Compound, Space group, Case, Theory, Remark, Result
Ru3Nb5O16, P1, (011) slab, r2SCAN, -, surface energy 1.40 J/m²
rock-salt BaTe, Fm-3m, -, HSE06, -, calculated band gap 2.31 eV
Sc7Hf12TiMo4N24, C2, interstitial H, r2SCAN, -, binding energy of one added H atom -1.72 eV; volume that one added H atom takes up 3.6 Å³; change of the cell's net moment with one H atom added 0.00 μB
D022 NbPd3, I4/mmm, -, r²SCAN with the RPA's correction, -, mean energy of a set of vacancies with the RPA's correction 2.00 eV
RbCu2TaTe4, Ama2, -, r²SCAN+rVV10, -, volume 30.9 Å³ per atom
HfNi3, P6_3/mmc, "(10-10) slab, nonmagnetic calculation", r2SCAN, -, surface energy 2.47 J/m²
CrMoO3, R-3, -, r²SCAN+U, -, largest atomic moment 2.42 μB; magnetisation 0.00 T; lead of parallel spins over the best other order -171 meV per magnetic atom
TiP-type ZrAs, P63/mmc, -, r2SCAN, -, net moment 0.00 μB per atom
Ba4Cu3O6Se, Im-3m, -, r²SCAN+U, -, density 6.26 g/cm³
Ge2Se3S, I2_12_12_1, -, r²SCAN+rVV10, -, energy of formation -0.30 eV per atom
CuSi2P3, Cc, "(010) slab, slab: large", the study of adsorption in HSE06 (starting from r²SCAN's structures), at this coverage, adsorption energy of H by HSE06 -0.28 eV
SnTa2O6, Pnma, N atom occupying an O lattice site (N_O), "the study of a defect (r²SCAN, against HSE06's band edges)", -, "defect's formation energy in mid-gap, under the growth that favours it 1.60 eV"
Z-phase CrTaN, P4/nmm, -, r2SCAN, -, net moment 0.00 μB per atom
CaYO2, P4/mmm, -, PBEsol, -, net moment 0.00 μB per atom
LaTa8C8, Cmmm, -, r2SCAN, -, shear modulus 76 GPa; Young's modulus 198 GPa
NaNi2O4, P21/m, -, r²SCAN+U, -, energy of formation -1.15 eV per atom
Li2GaAlGe2, P-4m2, -, r2SCAN, -, net moment 0.00 μB per atom
Ni5Mn2O8, Immm, (110) slab, r2SCAN, -, surface energy 1.02 J/m²
CuAl2Si4O12, P-1, -, r²SCAN+U+rVV10, -, "barrier to sliding 4.16 meV/Å²; barrier to sliding, at the harder gap if there are two 4.16 meV/Å²"
Th2Ir2Pt4Ga, C2/m, -, r2SCAN, -, energy of formation -0.98 eV per atom
Ta36SnSi17C18, P-6m2, (0001) slab, PBEsol, -, surface energy 2.67 J/m²
CoZr16Br31, R3m, (0001) surface, r²SCAN+rVV10, -, surface energy 0.15 J/m²
Ca2HfTiO6, P21/c, -, PBE0, -, energy of formation -3.38 eV per atom
Mg2SnGeP4, Pc, -, r²SCAN+rVV10, -, density 3.23 g/cm³; energy above competing phases 10 meV/atom; cohesive energy 3.56 eV/atom